Computed values

crystal & functional & theoretical bandgap of PtTeSe [eV] & theoretical bandgap of HfSeS [eV] \\
\hline
vertical HfSeS/PtTeSe heterostructure of monolayers & HSE06 with r²SCAN's spin-orbit shift & 1.13 & 1.41 \\